{"formula": "ferroelectric orthorhombic hafnia", "case": "nitrogen replacing oxygen neighboring zirconium replacing hafnium, charge 0, spin 1/2, on the O site with 3 Hf at a mean 2.10 Å, about C1 symmetry, nucleus: Zr with 6 O at 2.04 to 2.24 Å and 1 N at 2.19 Å, part of the defect, 2.19 Å from the atom with the most spin", "xc": "r2SCAN on HSE06 geometries", "remark": "the electron may be partly the host's own; the sign means little, as η is near 1", "e²qQ/h (⁹¹Zr) [MHz]": -27.9}
{"formula": "monoclinic ZrO2", "sg": "P21/c", "case": "Ca on Zr's site next to Si on Zr's site, charge -1, spin 1/2, about C1 symmetry, nucleus: Zr with 7 O at 2.07 to 2.28 Å, 2.18 Å from the atom with the most spin", "xc": "r2SCAN on HSE06 geometries", "remark": "this charge is never the stable one", "e²qQ/h (⁹¹Zr) [MHz]": 13.1, "Voronoi atomic spin population ρ [electrons]": -0.001}